First-principles data

V_O–2H complex near the interface of m-HfO2(001) on a-SiO2, at a depth of 1.5 Å in monoclinic HfO2 from interface 1
functional: HISS
remark: one site in one model; shallow levels aren't counted; the passivant doesn't stay bonded at the defect; includes a wider rearrangement of the stack; its depth differs with its charge
preferred charge state with EF at the top of the valence band of monoclinic HfO2: 4 e
stable charge with the Fermi level at the CBM of monoclinic HfO2: -2 e